[DFT (LDA)] Si4GeSn3 (space group Cm), under biaxial strain of -4.5% in the (001) plane, other dimensions fixed: density of states within about 0.2 eV of the Fermi level = 0.165 states/eV per atom, energy relative to the unstrained cell = 52.95 meV/atom, mean in-plane stress, positive in tension = -8.325 GPa
[DFT (r2SCAN)] Co2InAlO5 (space group P63/mmc): net moment = 0.00 μB/atom
[DFT (PBE)] NbWSe4, two-dimensional (2D) nanosheet, lattice parameters set to NbWS4 values: work function = 5.31 eV
[DFT (PBEsol)] Ge2SSe (space group P4/mmm): shear modulus (Hill average) = 46.20 GPa, Young's modulus (Hill average) = 112.0 GPa, elastic constant C11 = 128.5 GPa, elastic constant C12 = 66.72 GPa, elastic constant C13 = 1.91 GPa, elastic constant C33 = 185.9 GPa